Simulation summary

The (110) face of Mg-Au-Ga compound Mg₄Au₃Ga (P4/mmm) (4.6 Å film) was studied in PBEsol, where its density of states N(E) averaged over approximately E_F ± 0.2 eV equals 0.397 states/eV per atom.
Within SOGGA, the (10-10) face of Sc₃Zn₄Si₂ (scandium zinc silicide) (P-62m) (11.1 Å film) is found to have a density of states N(E) averaged over approximately E_F ± 0.2 eV of 0.415 states/eV per atom.
Within PBEsol, the (110) face of Nb-Pd compound NbPd₂ (I4/mmm) (7.1 Å film) is found to have a density of states N(E) averaged over approximately E_F ± 0.2 eV of 0.796 states/eV per atom.
The (100) face of Au-Cu-In compound Au₄Cu₄In (I4/m) (12.1 Å film) was studied in r2SCAN (remark: doubtful), where its density of states N(E) averaged over approximately E_F ± 0.2 eV equals 0.376 states/eV per atom.
PdSnSe₃ (palladium tin selenide) (P2₁/m) was studied in HSE12s, where its density of states N(E) averaged over approximately E_F ± 0.2 eV equals 0.311 states/eV per atom.
Within vdW-DF3-opt1, the (10-10) face of La-Ag-In compound LaAg₃In₂ (P6₃/mmc) (8.3 Å film) (remark: doubtful) is found to have a density of states N(E) averaged over approximately E_F ± 0.2 eV of 0.519 states/eV per atom.
Within GAM, the (100) surface of CeTiGe (P4/nmm) (4.0 Å film) is found to have a density of states N(E) averaged over approximately E_F ± 0.2 eV of 3.840 states/eV per atom, an electron spin polarization in an energy window around E_F of 72.17 % and a highest spin magnetic moment among all atomic sites of 1.417 Bohr magnetons.
The (010) face of La-Co-Ni compound La₃Co₂Ni₄ (C2/m) (5.9 Å film) was studied in r²SCAN+rVV10, where its density of states N(E) averaged over approximately E_F ± 0.2 eV equals 0.526 states/eV per atom, its electron spin polarization in an energy window around E_F equals -30.05 % and its highest spin magnetic moment among all atomic sites equals 1.769 Bohr magnetons.